Simulation summary

* Ba2Au3InGa4 (P-4m2), neutral Ga-on-Au antisite (4-fold site), 30-atom cell, from the pure elements: r²SCAN+SOC (remark: doubtful: it includes the strain energy of another functional's geometry) defect formation enthalpy ΔHf 0.2 eV
* LaNiSb (P63/mmc), Bi_Sb, 1 in 8: r2SCAN ΔE_sub 0.8 eV
* SnSSe (C2/c): LDA (remark: doubtful: it includes the strain energy of another functional's geometry) E_f -0.4 eV/atom
* Cu7GaAl4 (P-1): HISS theoretical energy gap 0.0 eV
* MgCo6P4 (P-6m2), Te substituting for P (9-fold site), 1 in 12: r²SCAN-L (remark: doubtful: it includes the strain energy of another functional's geometry) ΔE_sub 3.4 eV
* Ti2Ni3Cu (P-3m1): r2SCAN unit-cell edge length a 4.145 Å, c-axis length 4.995 Å
* Pt5Se2S2 (Pc): r2SCAN E_f -0.4 eV/atom
* Cs3CuF6 (P-1): r2SCAN unit-cell edge length a 6.512 Å, unit-cell edge length b 6.537 Å, c-axis length 6.636 Å